First-principles data

r²SCAN run on Mo (Im3̄m), Al_Mo–F_Mo pair (with F off-center), cell with 108 lattice sites, actual separation 1.99 Å, nominal site separation 2.73 Å, 1 bridging host atom, F 3-fold coordinated to Mo finished: nearest F–Mo separation = 2.22 angstrom, displacement of F from the ideal lattice site = 1.12 angstrom